First-principles data

hydroxylated monoclinic HfO2(-111), with 2.3 terminal OH and 2.3 bridging OH per nm², surface O atom (bonded to H and Hf, and to Hf of the adsorbate; level with the adsorbate-free surface's top heavy atom) beside intact adsorbed Hf(NEtMe)4, coverage 0.76 per nm² | HSE06 ΔSCF on r2SCAN+rVV10 geometries (remark: its lab check passed, but had no case like this) | O 1s core-electron binding energy (CEBE) from the adsorbate-free substrate's vacuum level on a scale anchored to one measured line 536.85 eV | XPS chemical shift of O 1s from the substrate component 1.65 eV
dehydrated amorphous SiO$_{2}$ with strained, exposed Si sites and 1.4 free OH/nm², O atom (bonded to 2 H, and to Si of the surface; donating an H bond to O) of intact adsorbed H2O, areal coverage of 0.69 per square nanometer | r2SCAN ΔSCF on r2SCAN+rVV10 geometries (remark: its lab check passed, but had no case like this; one small patch, and a learned potential made the glass; the surface is metastable, as it has a lower form; at best metastable, as a reacted form is lower) | O 1s core-electron binding energy (CEBE) from the adsorbate-free substrate's vacuum level on a scale anchored to one measured line 541.67 eV | XPS chemical shift of O 1s from the substrate component 3.50 eV | initial-state part of BE(O 1s) − BE(substrate O 1s) 2.67 eV | ΔBE_final(O 1s) vs. substrate peak 0.83 eV
amorphous SiO$_{2}$ layer between (001)-oriented TiN electrodes with an additional 1.7 oxygen atoms per square nanometre, O atom (bonded to 2 Si at 1.64 to 1.68 Å and 1 Ti at 2.49 Å; 2.4 Å into the amorphous SiO2 from the electrode's outer plane) in a stack | PBEsol ΔSCF on r2SCAN geometries (remark: atoms' shifts narrowly missed their lab check; one small model of the interface; the oxide's binding energies are probably too high) | binding energy of the oxygen 1s core level from the Fermi energy, calibrated using one experimental line 533.29 eV
fluorinated β-Ga2O3(010), with 2.9 terminal F and 8.7 bridging F per nm² | HSE06 ΔSCF on r2SCAN+rVV10 geometries (remark: its lab check passed, but had no case like this; the surface is metastable, as it has a lower form) | O 1s core-level binding energy of an interior atom about 5 Å below the surface (relative to vacuum, calibrated against one experimental peak) 537.91 eV
(110) surface of molybdenum with a 2×1 superstructure of oxygen in threefold hollows at half-monolayer coverage, surface O atom (bonded to 3 Mo, and to Si of the adsorbate; 0.3 Å above the adsorbate-free surface's top heavy atom; one of 2 alike) beside reacted Si2Cl6 (split into Cl4Si2 (on O) and 2 × Cl (on Mo)), areal coverage of 0.89 per square nanometer | r2SCAN ΔSCF on r2SCAN+rVV10 geometries (remark: its lab check passed, but had no case like this; other products may be lower) | binding energy E$_{b}$ of the oxygen 1s level with respect to the Fermi energy after calibration to one experimental line 531.74 eV
pristine am-Al$_{2}$O$_{3}$ surface, surface O atom (bonded to 2 Al, and to Hf of the adsorbate; 0.2 Å above the adsorbate-free surface's top heavy atom; one of 2 alike) beside intact adsorbed HfCl4, areal coverage of 0.90 per square nanometer | HSE06 ΔSCF on r2SCAN+rVV10 geometries (remark: its lab check passed, but had no case like this; one small patch, and a learned potential made the glass; at best metastable, as a reacted form is lower) | O 1s core-electron binding energy (CEBE) from the adsorbate-free substrate's vacuum level on a scale anchored to one measured line 536.77 eV | XPS chemical shift of O 1s from the substrate component -0.06 eV
monoclinic HfO2(001) between TiN(111) electrodes, O atom (bonded to 2 Hf at 2.11 to 2.36 Å and 3 Ti at 2.12 to 2.38 Å; 1.4 Å outside the electrode's outer plane) in a stack | LAK ΔSCF on r2SCAN geometries (remark: atoms' shifts narrowly missed their lab check; one small model of the interface; the oxide's binding energies are probably too high) | binding energy of the oxygen 1s core level from the Fermi energy, calibrated using one experimental line 531.62 eV
Si-terminated bare CoSi$_{2}$(111) surface (outermost trilayer Si-Co-Si), O atom (bonded to C, and to Si of the surface) of intact adsorbed COS, areal coverage of 0.91 per square nanometer | r2SCAN ΔSCF on r2SCAN+rVV10 geometries (remark: its lab check passed, but had no case like this; at best metastable, as a reacted form is lower) | binding energy E$_{b}$ of the oxygen 1s level with respect to the Fermi energy after calibration to one experimental line 531.59 eV
monoclinic HfO$_{2}$(010) sandwiched between W(110) electrodes with 5.6 additional O atoms/nm², added O atom (bonded to 1 Hf at 2.00 Å and 2 W at 2.03 to 2.09 Å; 1.5 Å into the monoclinic HfO2(010) from the electrode's outer plane) at interstitial O (1.5 Å into the monoclinic HfO2(010) from the electrode's outer plane) in a stack | r2SCAN ΔSCF (remark: atoms' shifts narrowly missed their lab check; one small model of the interface; the oxide's binding energies are probably too high) | binding energy of the oxygen 1s core level from the Fermi energy, calibrated using one experimental line 530.31 eV
adsorbate-free Al(111), O atom (bonded to 3 Al of the surface) of the adsorbed product of the step MoO2Cl2 → MoOCl2* + O*, areal coverage of 0.91 per square nanometer | PBEsol ΔSCF on r2SCAN+rVV10 geometries (remark: its lab check passed, but had no case like this; the product may have lower forms) | binding energy E$_{b}$ of the oxygen 1s level with respect to the Fermi energy after calibration to one experimental line 531.16 eV
clean RuAl(110) surface, O atom (bonded to H, and to Al and 2 Ru of the surface) of intact adsorbed OH, areal coverage of 1.00 per square nanometer | RPBE ΔSCF on r2SCAN+rVV10 geometries (remark: its lab check passed, but had no case like this) | binding energy E$_{b}$ of the oxygen 1s level with respect to the Fermi energy after calibration to one experimental line 532.12 eV
O-terminated TiN(111) (1 ML of O on the sites of the next N layer, with H on one third of the O atoms), surface O atom (bonded to H and 3 Ti; level with the adsorbate-free surface's top heavy atom) beside adsorbed atomic H, areal coverage of 1.08 per square nanometer | r2SCAN ΔSCF on r2SCAN+rVV10 geometries (remark: its lab check passed, but had no case like this; an idealized termination; at best metastable, as a reacted form is lower) | binding energy E$_{b}$ of the oxygen 1s level with respect to the Fermi energy after calibration to one experimental line 532.94 eV
unfunctionalized (0001) face of hexagonal La$_{2}$O$_{3}$, surface O atom (bonded to 4 La; 0.8 Å below the adsorbate-free surface's top heavy atom; one of 3 alike) beside the adsorbed product of the step HfCl4 → HfCl3* + Cl*, areal coverage of 0.83 per square nanometer | PBEsol ΔSCF on r2SCAN+rVV10 geometries (remark: its lab check passed, but had no case like this; the product may have lower forms; a little less sure, as it converged slowly) | O 1s core-electron binding energy (CEBE) from the adsorbate-free substrate's vacuum level on a scale anchored to one measured line 533.33 eV
(110) face of silicon whose topmost atoms each carry a single hydrogen atom, O atom (in C2H5O2; bonded to H and C) of reacted acetic acid (turned into C2H5O2 (with H from the slab, on Si)), areal coverage of 0.80 per square nanometer | PBEsol ΔSCF on r2SCAN+rVV10 geometries (remark: other products may be lower) | O 1s core-electron binding energy (CEBE) from the adsorbate-free substrate's vacuum level on a scale anchored to one measured line 537.59 eV
p(2×2)-O/Ir(111) (0.25 ML, fcc hollow), O atom (in CO; bonded to C) of reacted CoCp(CO)2 (split into C6H5CoO (on Ir) and CO (on Ir)), areal coverage of 0.98 per square nanometer | RPBE ΔSCF on r2SCAN+rVV10 geometries (remark: its lab check passed, but had no case like this; other products may be lower) | binding energy E$_{b}$ of the oxygen 1s level with respect to the Fermi energy after calibration to one experimental line 532.20 eV
pristine C54 TiSi$_{2}$(001), O atom (bonded to C, and to Si and Ti of the surface) of intact adsorbed acetone, areal coverage of 0.64 per square nanometer | PBEsol ΔSCF on r2SCAN+rVV10 geometries (remark: its lab check passed, but had no case like this; the thin slab distorts; the surface is metastable, as it has a lower form) | binding energy E$_{b}$ of the oxygen 1s level with respect to the Fermi energy after calibration to one experimental line 531.88 eV
monoclinic ZrO$_{2}$($\bar{1}$11) hydroxylated to 4.5 bridged OH groups/nm², O atom (bonded to C, and to Zr of the surface) of intact adsorbed acetic acid, areal coverage of 0.75 per square nanometer | r2SCAN ΔSCF on r2SCAN+rVV10 geometries (remark: its lab check passed, but had no case like this; at best metastable, as a reacted form is lower; a bond of the surface opens) | O 1s core-electron binding energy (CEBE) from the adsorbate-free substrate's vacuum level on a scale anchored to one measured line 536.84 eV | XPS chemical shift of O 1s from the substrate component 2.18 eV | initial-state part of BE(O 1s) − BE(substrate O 1s) 0.82 eV | ΔBE_final(O 1s) vs. substrate peak 1.36 eV
Si$_{4}$O$_{5}$N$_{2}$ on (001) silicon, mean line of the regular O atoms inside the amorphous Si4O5N2 in a stack | r2SCAN ΔSCF on HSE06 geometries (remark: one small model of the interface) | depth of the O 1s core level below the Si valence band maximum, calibrated using one measured XPS peak 532.35 eV
(0001) surface of β-Si$_{3}$N$_{4}$ with NH$_{2}$ and NH coverages of 6.0 and 6.0 nm⁻², O atom (bonded to N and Si of the surface) of reacted atomic O (turned into H2NO (with NH2 from the slab, on Si)), areal coverage of 0.67 per square nanometer | r2SCAN ΔSCF on r2SCAN+rVV10 geometries (remark: its lab check passed, but had no case like this; other products may be lower) | O 1s core-electron binding energy (CEBE) from the adsorbate-free substrate's vacuum level on a scale anchored to one measured line 536.39 eV
GaAs (110) face with all top gallium sites singly occupied by OH and all top arsenic sites singly occupied by hydrogen, O atom (in ClMoO2; bonded to Mo; one of 2 alike) of the adsorbed product of the step O-H* + MoO2Cl2 → O-MoO2Cl* + HCl, areal coverage of 0.74 per square nanometer | PBEsol ΔSCF on r2SCAN+rVV10 geometries (remark: its lab check passed, but had no case like this; the surface is metastable, as it has a lower form; the product may have lower forms; less sure, as electrons probably drifted into a level that the hole pulls down) | O 1s core-electron binding energy (CEBE) from the adsorbate-free substrate's vacuum level on a scale anchored to one measured line 535.76 eV
amorphous InGaZnO4 with 6.9 OH per nm², O atom (in Cl2HOZr; bonded to H and Zr, and to In of the surface) of the adsorbed product of the step O-ZrCl3* + H2O → O-ZrCl2(OH)* + HCl (earlier: ZrCl4 binds at O-H and loses Cl as HCl), coverage 0.86 per nm² | HSE06 ΔSCF on r2SCAN+rVV10 geometries (remark: its lab check passed, but had no case like this; one small patch, and a learned potential made the glass; the surface is metastable, as it has a lower form; the product may have lower forms) | O 1s core-electron binding energy (CEBE) from the adsorbate-free substrate's vacuum level on a scale anchored to one measured line 536.22 eV | XPS chemical shift of O 1s from the substrate component 1.68 eV
clean Cu$_{2}$O(111) surface | HSE06 ΔSCF on r2SCAN+rVV10 geometries (remark: its lab check passed, but had no case like this; another termination may be more stable; the surface is metastable, as it has a lower form) | O 1s core-level binding energy of an interior atom about 4 Å below the surface (relative to vacuum, calibrated against one experimental peak) 535.67 eV
clean AlN(10$\bar{1}$0) surface, O atom (bonded to Mo, and to Al of the surface) of intact adsorbed MoO2Cl2, areal coverage of 1.08 per square nanometer | HSE06 ΔSCF on r2SCAN+rVV10 geometries (remark: its lab check passed, but had no case like this; partly dissociated, with a bond stretched by over 18%; at best metastable, as a reacted form is lower; less sure, as electrons probably drifted into a level that the hole pulls down) | O 1s core-electron binding energy (CEBE) from the adsorbate-free substrate's vacuum level on a scale anchored to one measured line 536.25 eV
HfO2 on Ge(001), mean line of the regular O atoms inside the amorphous HfO2 in a stack | PBEsol ΔSCF on HSE06 geometries (remark: one small model of the interface) | depth of the O 1s core level below the Ge valence band maximum, calibrated using one measured XPS peak 529.93 eV